Calculated properties

When a Si atom (bonded to 2 O at 1.61 to 1.62 Å, 1 Cl at 2.04 Å and 1 Si at 2.36 Å; bonded to the added Cl; 0.8 Å into the Si from the interface) at a regular Si-Si bond with added Cl (charge 0; spin moment 1 μB; 1.0 Å into the Si from the interface) in a stack of SiO2 on Si(001) (model 2) is calculated with HSE06 ΔSCF (remark: atoms' shifts narrowly missed their lab check; one small model of the interface; the mean of any spin-split line; the named bond stays whole, and another breaks; the frozen core made Si's shifts 12% too large in test molecules), the Si 2p BE shift vs. the same atom without the defect is 0.76 eV.